Calculated properties

transition-state theory on rev-vdW-DF2//r²SCAN+rVV10 gives tris(acetylacetonato)ruthenium adsorbed on a full inhibitor layer of acetic acid (bound by AcOH → C2H3O2* + ½ H2; 7.6 per nm²), less one molecule per cell, on bare Ru(0001) (1.57 nm² cell) (remark: not checked against measurements; with estimated vibrations) an Arrhenius activation energy of molecular desorption at 250 °C of 0.82 eV, a decadic logarithm of the molecular desorption rate constant in s⁻¹ at 150 °C of 9.8, a decadic logarithm of the molecular desorption rate constant in s⁻¹ at 250 °C of 11.7 and a decadic logarithm of the molecular desorption rate constant in s⁻¹ at 350 °C of 12.9. transition-state theory on rev-vdW-DF2//r²SCAN+rVV10 predicts that dicarbonyl(methylcyclopentadienyl)(nitrosyl)molybdenum adsorbed on a full inhibitor layer of aniline (bound by aniline → C6H6N* + ½ H2; 2.7 per nm²) on W(110) (clean surface) (1.48 nm² supercell) (remark: not checked against measurements; with estimated vibrations) has an Arrhenius activation energy of molecular desorption at 250 °C of 0.64 eV, a decadic logarithm of the molecular desorption rate constant in s⁻¹ at 150 °C of 10.2, a decadic logarithm of the molecular desorption rate constant in s⁻¹ at 250 °C of 11.7 and a decadic logarithm of the molecular desorption rate constant in s⁻¹ at 350 °C of 12.7. transition-state theory on r²SCAN+rVV10 gives tris(cyclopentadienyl)lanthanum adsorbed on a full inhibitor layer of (dimethylamino)trimethylsilane (bound by SiMe3(NMe2) + H* → SiC3H9* + C2H7N; 2.5 per nm²), less one molecule per cell, on a-HfO2 slab with 6.7 surface OH per nm² (1.19 nm² supercell) (remark: not checked against measurements; one patch of a glass that a learned potential made; with estimated vibrations) an Arrhenius activation energy of molecular desorption at 250 °C of 1.26 eV, a log10 A (s⁻¹), molecular desorption, 250 °C of 19.4, a decadic logarithm of the molecular desorption rate constant in s⁻¹ at 150 °C of 4.4, a decadic logarithm of the molecular desorption rate constant in s⁻¹ at 250 °C of 7.3 and a decadic logarithm of the molecular desorption rate constant in s⁻¹ at 350 °C of 9.2. transition-state theory on HSE06-D3(BJ)//r²SCAN+rVV10 predicts that tricarbonyl(trimethylenemethane)ruthenium adsorbed on a full inhibitor layer of phenylphosphonic acid (bound by PhPO3H2 + OH* → PC6H6O3* + H2O; 3.4 per nm²) on amorphous SiO2 with 4.1 OH per nm² (1.45 nm² cell) (remark: not checked against measurements; one patch of a glass that a learned potential made; the slab has a lower form; with estimated vibrations) has an Arrhenius activation energy of molecular desorption at 250 °C of 0.49 eV, a decadic logarithm of the molecular desorption rate constant in s⁻¹ at 150 °C of 11.7 and a decadic logarithm of the molecular desorption rate constant in s⁻¹ at 250 °C of 12.9. transition-state theory on optB88-vdW//r²SCAN+rVV10 gives tricarbonyl(trimethylenemethane)ruthenium adsorbed on a full inhibitor layer of dichlorodimethylsilane (bound by SiMe2Cl2 → SiC2H6Cl* + Cl*; 1.7 per nm²) on TiN (100), bare (1.78 nm² supercell) (remark: not checked against measurements; its electronic state is in doubt; with estimated vibrations) an Arrhenius activation energy of molecular desorption at 250 °C of 1.14 eV, a decadic logarithm of the molecular desorption rate constant in s⁻¹ at 150 °C of 3.9, a decadic logarithm of the molecular desorption rate constant in s⁻¹ at 250 °C of 6.5 and a decadic logarithm of the molecular desorption rate constant in s⁻¹ at 350 °C of 8.2.